Computed values

r²SCAN predicts that the Sr2Pt4Si2As (116) surface (space group #119) has a surface formation energy of 1.00 J m⁻².
r2SCAN+rVV10 gives the (110) surface of Hf6Zr3N (space group Cmc21) a surface formation energy of 2.19 J m⁻².
r²SCAN predicts that the Zr4SiC2 (023) surface (space group #63) has a surface formation energy of 2.01 J m⁻².
r²SCAN predicts that the Ti2TaMo2 (01-18) surface (space group #166) has a surface formation energy of 2.53 J m⁻².